Calculated properties

compound & space group & functional & result \\
\hline
Zr2NbC3 & Pnma & DFT-r2SCAN & mean atoms-in-molecules (AIM) basin volume for Zr 11.1 Å3; mean atoms-in-molecules (AIM) basin volume for Nb 11.6 Å3; mean atoms-in-molecules (AIM) basin volume for C 13.5 Å3 \\
Sc$_2$NiCuC & P4/mmm & DFT-r2SCAN & D(E$_F$) 0.61 per eV per atom \\
PbMgCd$_2$F$_8$ & P2/m & r2SCAN shifted to the HSE06 gap & zero-frequency electronic refractive index 1.59; electronic dielectric constant 2.53; index of refraction at 589 nm 1.61; Δn (long-wavelength limit) 0.029; birefringence at 589 nm 0.028; Abbe value 42 \\
AgInF$_4$ & Cmmm & DFT-r2SCAN & dE_g/dP -49.3 meV/GPa; theoretical ∂E$_g$/∂(ln V) 2.52 eV; theoretical volume deformation potential of the minimum direct band gap 2.51 eV; inverse volume compressibility 51.2 GPa \\
La$_2$AcPuO$_8$ & P2/m & r2SCAN+U & volume 15.2 Å^3/atom \\
Zr$_2$Fe$_3$Ru & P6$_3$/mmc & DFT-r2SCAN & bulk modulus K 154 GPa \\
KVSe$_2$ & R-3m & DFT-r2SCAN & electron effective mass 3.00 m₀ \\
LiZrPdTl & F-43m & r2SCAN shifted to the HSE06 gap & zero-frequency electronic refractive index 4.53; electronic dielectric constant 20.5; index of refraction at 589 nm 4.55; lowest photon energy with direct absorption coefficient α$_{dir}$ ≥ 1 μm⁻¹ 1.46 eV; theoretical absorption onset relative to the band gap 0.73 eV; lowest photon energy with direct absorption coefficient α$_{dir}$ ≥ 10 μm⁻¹ 1.54 eV \\
Cu$_2$CoF$_6$ & C2/m & r2SCAN+U shifted to the HSE06 gap & lowest photon energy with direct absorption coefficient α$_{dir}$ ≥ 1 μm⁻¹ 4.25 eV; theoretical absorption onset relative to the band gap 0.04 eV; lowest photon energy with direct absorption coefficient α$_{dir}$ ≥ 10 μm⁻¹ 4.72 eV; absorption coefficient at 589 nm from direct transitions 0.00 per μm; maximum theoretical PV efficiency for a 0.5-micrometer-thick absorber (direct absorption only) 0.0 % \\
Er$_5$Co$_2$Te$_2$ & Cmcm & DFT-r2SCAN & mass per unit volume 9.28 g/cm^3 \\
SrAgGa & Pnma & DFT-r2SCAN & ΔE$_f$ -0.38 eV/atom \\
K$_2$LiNp$_2$S$_6$ & C2/m & r2SCAN+rVV10 & electron effective mass 4.10 m₀ \\